| compound | symmetry | case | method | result |
|---|---|---|---|---|
| Cs2H6InNa | #225 | at 4.5 GPa | evGW@r2SCAN | calculated VBM–CBM gap 3.9 eV |
| GeLi2MgS4 | #82 | - | WC | E_f -1.1 eV atom⁻¹ |
| Bi2LaY | #166 | - | DFT-r2SCAN | atomic volume 34 A^3/atom |
| Cd2MgO4Zn | #25 | - | DD-r2SCANH | calculated VBM–CBM gap 2.6 eV |